At the DFT-PBEsol level, Ti diffusion along the Σ5 (310)[001] symmetric tilt grain boundary in bcc Mo (remark: the same calculation in r2SCAN missed its lab check) shows a migration barrier of the Ti_Mo–V_Mo complex in the [001] direction of 1.70 eV, a migration barrier of the Ti_Mo–V_Mo complex in the [1-30] direction of 1.70 eV, a diffusion barrier of the Ti interstitial or interstitialcy along [001] of 0.79 eV and a diffusion barrier of the Ti interstitial or interstitialcy along [1-30] of 1.19 eV.